DFT results

Formula, Symmetry, Theory, DOS(E_F) (with SOC) [per eV per atom]
monoclinic Na₂UZr₂Se₆, C2/m, r²SCAN+rVV10, 0.34
tetragonal Sr₂IrN, P4/mmm, r²SCAN+rVV10, 0.53
rhombohedral La₄PtAgAu₂, R-3m, r²SCAN, 0.83
tetragonal Y₂AuZn₃Ga₄, P-4m2, r²SCAN, 0.30
tetragonal Ca₂Pt₄InGa₃, P-4m2, r²SCAN, 0.41
monoclinic Mg₈Pt₂In, C2/m, r²SCAN, 0.32
trigonal Ca₃Ag₂Zn₂Sb₄, P-3m1, r²SCAN+rVV10, 0.07
monoclinic Hg₃Tl₄S₂, C2/m, r²SCAN+rVV10, 0.14